Calculated properties

[MACE-MPA-0 (machine-learned potential)] In5PAs3Sb (space group Cm), neutral antimony-on-arsenic antisite defect (site 1 of 3), 30-atom cell, from the pure elements: E_f = 0.4 eV
[DFT (PBEsol)] HZO (space group I41/a), neutral zirconium interstitial, 24-atom cell, from the pure elements: E_f = 2.9 eV